With BEEF-vdW, we obtain for Al5PtRh4 (space group P4/mmm, No. 123) (remark: doubtful: it includes the strain energy of another functional's geometry) a formation energy of -1.03 eV/atom.
Calculations on Ni12Yb2As7 (space group P-6, No. 174) with r²SCAN (remark: doubtful) yield a density of states within about 0.4 eV of the Fermi level of 1.256 states/eV per atom.
Calculations on the (100) surface of Ga4Ti2La (space group I4/mmm, No. 139) (thickness t = 6.8 Å) with HSE yield a computed band gap of 0.00 eV.
Calculations on NiPtCo4Fe6 (space group P4mm, No. 99) with SevenNet-0 (machine-learned potential) (remark: doubtful: it relaxed to a cell whose proportions differ from the given one's by over 8%) yield a formation energy of -0.07 eV/atom.
Calculations on Si_As in AsNbO4 (space group P-1, No. 2) (sublattice concentration 1/6) with DSH yield a computed widest gap near the Fermi level of 3.061 eV, a computed gap between filled and empty levels of 3.061 eV, a net spin moment of the cell of 1 μB and a largest spin moment on one atom of 0.126 μB.
With GGA-PBEsol, we obtain for the (11-20) surface of NdCsS2 (space group R-3m, No. 166) (thickness t = 6.3 Å) a magnetic moment of 0.75 μB/atom.
With GGA-PBEsol, we obtain for Na_Ta in SnTa3 (space group Pm-3n, No. 223) (sublattice concentration 1/24) a substitution energy of 2.27 eV.
Calculations on MgAc2O4 (space group I4/mmm) with MACE-MPA-0 (machine-learned potential) (remark: without LO-TO splitting) yield a highest zone-center phonon of 621 cm-1.